Calculated properties

Within r2SCAN, the (12-35) surface of Fe4Zn in R-3m is found to have a work function φ of 4.10 eV.